{"compound": "TiSb2 on InGaAs2(001)", "method": "r2SCAN with HSE06 band edges", "remark": "this method failed its lab check", "n-type SBH [eV]": -0.12, "p-type SBH [eV]": 0.64}
{"compound": "Ru(0001) on La2O3(0001) (A-type sesquioxide structure)", "method": "r2SCAN+rVV10 with HSE06 band edges", "n-type SBH [eV]": 2.29}